Within r²SCAN, La2Zn2In (space group P4/mbm) is found to have a magnetic moment of 0.07 Bohr magnetons per atom. Within r2SCAN + spin-orbit coupling, C6H10N8O5 (space group P-1, triclinic) is found to have a r²SCAN energy gap with spin-orbit interaction of 3.55 eV. YZrF7 (space group P21, monoclinic) was studied in r²SCAN, where its B/G equals 1.64, its longitudinal sound velocity equals 5.01 km s⁻¹, its v_t equals 2.91 km s⁻¹, its Debye velocity equals 3.23 km s⁻¹, its Debye characteristic temperature equals 385 K and its glass limit of κ_lat equals 0.97 W m-1 K-1. Sr5Ag2In (space group I4/mcm) was studied in r²SCAN, where its E_f equals -0.33 eV atom⁻¹. Within r²SCAN, Ca2AuSn (space group P4/mmm) is found to have a density of states at the Fermi level with spin-orbit coupling of 0.39 per eV per atom. La4NiIn (space group C2/c, monoclinic) was studied in r²SCAN, where its distance between the nearest lanthanum and nickel atoms equals 2.73 Å and its distance between the nearest lanthanum and indium atoms equals 3.31 Å. Ca2MgScS4 (space group P2/m, monoclinic) was studied in r²SCAN, where its R(450 nm) equals 13 %, its R(550 nm) equals 9 %, its R(633 nm) equals 8 % and its R(650 nm) equals 8 %. V4Mo2O13 (space group P1, triclinic) was studied in r2SCAN+U, where its stiffness coefficient c24 equals -7.7 GPa, its stiffness coefficient c25 equals -5.2 GPa, its stiffness coefficient c26 equals 17.3 GPa, its stiffness coefficient c34 equals -0.1 GPa, its stiffness coefficient c35 equals -14.6 GPa and its stiffness coefficient c36 equals -5.9 GPa. CrMn2CoN (space group P4/mmm, tetragonal) was studied in r²SCAN, where its (ρλ)_max (worst transport axis) equals 22.3 ×10⁻¹⁶ Ω m² and its spin polarisation of the current equals 29 %. C10H12F6O6 (space group P21/c) was studied in HSE06, where its theoretical band-gap energy equals 7.22 eV. Within r²SCAN, Ti11Ni4 (space group P42/mnm, tetragonal) is found to have an average QTAIM charge of Ti of 0.69 e and an average QTAIM charge of Ni of -1.90 e. Within r²SCAN, ZrTiSnC (space group P63mc, hexagonal) is found to have an average QTAIM charge of Zr of 1.55 e, an average QTAIM charge of Ti of 1.52 e, an average QTAIM charge of Sn of -0.92 e and an average QTAIM charge of C of -2.14 e. SrPt2In3 (space group Cmcm) was studied in r²SCAN, where its average volume per atom equals 22.6 Å³/atom. MnTa2Se5 (space group Cmcm, orthorhombic) was studied in r2SCAN+rVV10, where its average QTAIM charge of Mn equals 0.92 e, its average QTAIM charge of Ta equals 1.69 e and its average QTAIM charge of Se equals -0.86 e. RbLiPuBr5 (space group C2/c) was studied in r2SCAN+U, where its average QTAIM charge of Rb equals 0.88 e, its average QTAIM charge of Li equals 0.90 e, its average QTAIM charge of Pu equals 1.96 e and its average QTAIM charge of Br equals -0.75 e. C6H18O8P2Zn (space group C2/c, monoclinic) was studied in r2SCAN+rVV10, where its P 3p orbital occupancy per atom equals 1.3, its P 3p-band center vs. VBM (occupied states) equals -4.94 eV, its O 2p orbital occupancy per atom equals 5.1 and its O 2p-band center vs. VBM (occupied states) equals -2.89 eV.